DFT results

Within r2SCAN+rVV10, the reaction Ta(NMe2)5 → C10H29N5Ta* + H* (by C-H scission; Ta(NMe2)5 = pentakis(dimethylamido)tantalum) at a full inhibitor layer of acetic acid (bound by AcOH → C2H3O2* + ½ H2; 7.6 per nm²), less one molecule per cell, on bare Ru(0001) (1.57 nm² cell) is found to have a Bader charge of the reacting Ru atom at the transition state of 0.04 e, a Bader charge of the reacting C atom at the transition state of 0.53 e and a Bader charge of the reacting H atom at the transition state of -0.18 e.